DFT results

With PBEsol ΔSCF on r2SCAN geometries, we obtain for O-site S in low quartz (SiO2) (charge 0, atom: Si with 3 O at 1.61 to 1.62 Å and 1 S at 2.08 Å, 2.1 Å from the defect) (remark: such values missed their lab check; the frozen core may make Si's shifts 10 to 20% too large) a core-level Si 2p binding-energy shift (relative to the perfect crystal) of -0.33 eV.

With r2SCAN+rVV10, we obtain for Mg-doped m-ZrO2 (P21/c), 3.12 cat% Mg, with 1.56% compensating O vacancies (0% biaxial strain relative to the polar phase's (001) plane, lowest-energy orientation for this phase, one Zr31MgO63 SQS cell) a mean Born effective charge of Mg of 2.28 e, a mean Born effective charge of Zr of 5.26 e and a mean Born effective charge of O of -2.62 e.

Calculations on an In atom (with a share of the trapped electrons; neighbours O at 2.09, 2.31, 2.35 and 2.45 Å; nearest metal Ga at 2.82 Å; 1.87 Å from the defect) at an O vacancy (charge 0; the missing O was bonded to 1 In and 2 Ga; nearest metals Ga at 1.7 Å, In at 1.9 Å, Ga at 2.4 Å, In at 3.3 Å and Ga at 3.4 Å) in amorphous phase of InGaZnO4 (3 K/ps quench) with r2SCAN meta-GGA (remark: such values missed their lab check, which had only other elements; a learned potential made the glass) yield a quadrupole coupling C_Q of ¹¹⁵In of -323 MHz and a field-gradient asymmetry η of 0.59.

Calculations on gaseous RuO2I2 (name: diiododioxoruthenium) with PBE0-D3(BJ)//ωB97X-D3(BJ) (remark: not checked against measurements; the double hybrid and the other functionals disagree) yield a vertical ionization energy of 9.36 eV.

Calculations on gaseous SnCl3(NiPr2) (name: trichloro(diisopropylamido)tin) with r2SCAN-D4//ωB97X-D3(BJ) (remark: not checked against measurements; the ion is at best metastable) yield an adiabatic ionization energy of 7.69 eV.

Calculations on the etch step *Hf + *OH + HF(g) → *Hf-F + H2O(g) (HF turning OH into H2O) on hydroxylated m-HfO2(-111) with terminal and bridging OH coverages of 2.3 and 2.3 nm⁻², respectively (1.31 nm^2 surface supercell) with r2SCAN+rVV10 yield a zero-point correction to the adsorption energy before reaction of 0.08 eV and a zero-point correction to the reaction energy (from the separated reactants to the separated products) of 0.01 eV.

With RPBE//rev-vdW-DF2, we obtain for the reaction O2* → 2 O* on Rh(111) precovered with 3.0 CH2CHCH2 per nm² (1.01 nm² cell) (remark: any barrier to entering the layer is left out) an energy of the transition state relative to the gas-phase reactant of -0.76 eV.

Calculations on a Mo atom (bonded to 6 C, and to 2 Co of the surface) of intact adsorbed Mo(CO)6 on bare Co(0001) (coverage 1.19 per nm²) with r2SCAN on r2SCAN+rVV10 geometries (remark: at best metastable, as a reacted form is lower) yield a Bader charge of Mo (ground state) of 1.29 e, a Bader charge of Mo (with the core hole, counting its charge) of 0.94 e and an adsorbate's gain of Bader electrons with the core hole (which overstates the charge transfer) of 0.97.

With ωB97X-D3(BJ), we obtain for gaseous Al(CF3)Cl (name: chloro(trifluoromethyl)aluminium) a Hirshfeld charge on the Al atom of 0.44 e, a Hirshfeld charge on the trifluoromethyl ligand of -0.24 e, a Hirshfeld charge on the Cl atom of -0.20 e, a Hirshfeld spin population on the Al atom of 0.77, a Hirshfeld spin population on the trifluoromethyl ligand of 0.15 and a Hirshfeld spin population on the Cl atom of 0.08.

Calculations on a metal with a share of the trapped electrons at an O vacancy holding one H (charge -1; with two electrons trapped on metals) in indium gallium oxide (amorphous, 1 In per 5 Ga) with LAK on r2SCAN geometries (remark: such values missed their lab check; a learned potential made the glass; some sites include a lasting rearrangement of the glass; most sites are probably less stable than at charge +1) yield a size of the quadrupole coupling C_Q of ⁷¹Ga (mean over 7 sites where that is Ga) of 19.1 MHz, a size of the quadrupole coupling C_Q of ⁷¹Ga (lowest of 7 sites where that is Ga) of 6.3 MHz, a size of the quadrupole coupling C_Q of ⁷¹Ga (highest of 7 sites where that is Ga) of 26.4 MHz and a scatter (1σ) of the size of the quadrupole coupling C_Q of ⁷¹Ga (over 7 sites where that is Ga) of 6.5 MHz.

Calculations on a Ga atom (neighbours O at 1.82, 1.85, 1.85 and 1.93 Å; nearest metal In at 3.16 Å) in indium gallium oxide (amorphous, 3 In per 1 Ga) (no defects, quench #3) with r2SCAN meta-GGA (remark: not checked against measurements; a learned potential made the glass) yield an initial-state Ga 1s binding-energy shift (relative to its element's mean in the defect-free film) of 0.07 eV.

With r2SCAN with spin–orbit coupling + Boltzmann transport with a constant mean free path, we obtain for Al2CuIr (Cmme, orthorhombic) (r2SCAN-optimized geometry with lattice parameters a < c < b) (remark: the same calculation in r2SCAN missed its lab check; a component's sign depends on the scattering that is assumed; so anisotropic that a polycrystal's value can lie far from the mean) an ordinary weak-field Hall coefficient at 295 K (negative if electron-like) (field along a) of 13.5 ×10⁻¹⁰ m³/C, an ordinary weak-field Hall coefficient at 295 K (negative if electron-like) (field along b) of 16.8 ×10⁻¹⁰ m³/C, an ordinary weak-field Hall coefficient at 295 K (negative if electron-like) (field along c) of -23.2 ×10⁻¹⁰ m³/C and an ordinary weak-field Hall coefficient at 295 K (negative if electron-like) (averaged over directions) of 2.40 ×10⁻¹⁰ m³/C.